sinoite (disilicon dinitride oxide), interstitial hydrogen, charge -1, atom: N with 3 Si at 1.69 to 1.98 Å, 3.5 Å from the defect by r²SCAN ΔSCF (remark: such values missed their lab check) -> E_B(N 1s) − E_B(N 1s, perfect crystal) -1.67 eV, initial-state N 1s binding-energy shift with respect to the pristine crystal -1.47 eV, final-state term of the N 1s CLS (referenced to the defect-free bulk) -0.20 eV